First-principles data

compound  space group  method  result
Ba1 O9 Si3 Sr2  P-1, No. 2  DFT-r2SCAN  bulk modulus 75 GPa
As1 Ba1 La1 O1  Pmc2_1, No. 26  r2SCAN+rVV10  mean Bader charge (Ba) 1.40 e; mean Bader charge (La) 1.81 e; mean Bader charge (As) -1.79 e; mean Bader charge (O) -1.41 e